Compound & Case & Theory & Remark & Result \\
\hline
bare W(110) surface & reaction HfCp2Cl2 → C10H9Cl2Hf* + H* (by C-H scission; HfCp2Cl2 = dichlorobis(cyclopentadienyl)hafnium) at a full inhibitor layer of acetic acid (bound by AcOH → C2H3O2* + ½ H2; 7.4 per nm²), less one molecule per cell,, 1.48 nm² cell & r2SCAN+rVV10 & not checked against measurements; from a constrained structure, not a true saddle & E$_{TS}$ relative to the separated reactants 3.82 eV; activation barrier from the adsorbed state 4.26 eV; change in transition-state energy on inhibition, inhibited minus uninhibited, most favourable site on each surface 6.15 eV \\
bare Ru(0001) surface & reaction Ru(tmm)(CO)3 → C7H5O3Ru* + H* (by C-H scission; Ru(tmm)(CO)3 = tricarbonyl(trimethylenemethane)ruthenium) at a full inhibitor layer of butanal (bound by butanal → C4H7O* + ½ H2; 3.8 per nm²), less one molecule per cell,, 1.57 nm² cell & r2SCAN+rVV10 & not checked against measurements; an unconfirmed saddle; the inhibitors move aside, over an unknown barrier & E$_{TS}$ relative to the separated reactants -0.26 eV; activation barrier from the adsorbed state 0.38 eV; change in transition-state energy on inhibition, inhibited minus uninhibited, most favourable site on each surface 3.37 eV \\
Cu native-oxide surrogate, Cu$_{2}$O(100) with 5.6 bridging OH per square nanometer & reaction O-[C6H11]* + HfCl4 → O-HfCl3* + [C6H11]Cl at a full inhibitor layer of 3-hexyne (bound by hexyne + H* → C6H11*; 2.8 per nm²), less one molecule per cell,, 1.43 nm² cell & HSE06-D3(BJ)//r2SCAN+rVV10 & not checked against measurements; a higher saddle may lie on the way; a surface atom is drawn up, over an unknown barrier; an unconfirmed saddle; other bonds change too & E$_{TS}$ relative to the separated reactants 2.55 eV; activation barrier from the adsorbed state 3.75 eV \\
amorphous SiO$_{2}$ surface bearing 4.1 OH groups per nm² & reaction O-H* + RuCp2 → O-Ru(C5H5)* + CpH (RuCp2 = bis(cyclopentadienyl)ruthenium) at a full inhibitor layer of acetic acid (bound by AcOH + OH* → C2H3O2* + H2O; 3.4 per nm²), less one molecule per cell,, 1.45 nm² cell & ωB97M-V//r2SCAN+rVV10 & not checked against measurements; one patch of a glass that a learned potential made; the slab has a lower form & E$_{TS}$ relative to the separated reactants 1.94 eV; activation barrier from the adsorbed state 2.63 eV; change in transition-state energy on inhibition, inhibited minus uninhibited, most favourable site on each surface 1.13 eV; ΔE$_{r}$ for forming the adsorbed products from the non-interacting reactants 0.87 eV; overall energy change of reaction from isolated reactants to isolated products 2.03 eV \\
amorphous HfO$_{2}$ surface bearing 6.7 OH groups per nm² & reaction O-H* + HfCpCl3 → O-HfCl3* + CpH (HfCpCl3 = trichloro(cyclopentadienyl)hafnium) at a full inhibitor layer of bis(dimethylamino)dimethylsilane (bound by SiMe2(NMe2)2 + H* → SiC4H12N* + C2H7N; 1.7 per nm²), less one molecule per cell,, 1.19 nm² cell & r2SCAN+rVV10 & not checked against measurements; a higher saddle may lie on the way; an unconfirmed saddle; one patch of a glass that a learned potential made; other bonds change too & E$_{TS}$ relative to the separated reactants -0.90 eV; activation barrier from the adsorbed state 0.40 eV; change in transition-state energy on inhibition, inhibited minus uninhibited, most favourable site on each surface 0.33 eV \\
bare TiN(100) & reaction Mo(cht)(CO)3 → Mo(cht)(CO)2* + CO* (Mo(cht)(CO)3 = tricarbonyl(cycloheptatriene)molybdenum) at a full inhibitor layer of butanethiol (bound by BuSH → C4H9S* + ½ H2; 5.6 per nm²), 1.78 nm² cell & rev-vdW-DF2//r2SCAN+rVV10 & not checked against measurements; from a constrained structure, not a true saddle; its electronic state is in doubt; the reference layer relaxed to a lower form & E$_{TS}$ relative to the separated reactants 7.00 eV; activation barrier from the adsorbed state 7.39 eV; change in transition-state energy on inhibition, inhibited minus uninhibited, most favourable site on each surface 7.58 eV \\
(0001) surface of wurtzite CoO bearing 5.7 bridging OH groups per square nanometre, representing cobalt native oxide & reaction [C2H3O2]* + HfCl4 → Cl* + [C2H3O2]HfCl3* at a full inhibitor layer of acetic acid (bound by AcOH + OH* → C2H3O2* + H2O; 5.7 per nm²), 1.40 nm² cell & HSE06-D3(BJ)//r2SCAN+rVV10 & not checked against measurements; a higher saddle may lie on the way; an unconfirmed saddle & E$_{TS}$ relative to the separated reactants -0.40 eV; activation barrier from the adsorbed state 0.15 eV \\
amorphous Al$_{2}$O$_{3}$ surface bearing 7.2 OH groups per nm² & reaction O-H* + MoCl5 → O-MoCl4* + HCl at a full inhibitor layer of hexanethiol (bound by HexSH + OH* → C6H13S* + H2O; 4.5 per nm²), less one molecule per cell,, 1.11 nm² cell & HSE06-D3(BJ)//r2SCAN+rVV10 & not checked against measurements; one patch of a glass that a learned potential made; the slab has a lower form & E$_{TS}$ relative to the separated reactants 0.62 eV; activation barrier from the adsorbed state 1.53 eV; change in transition-state energy on inhibition, inhibited minus uninhibited, most favourable site on each surface 2.06 eV; ΔE$_{r}$ for forming the adsorbed products from the non-interacting reactants -0.56 eV; overall energy change of reaction from isolated reactants to isolated products -0.25 eV \\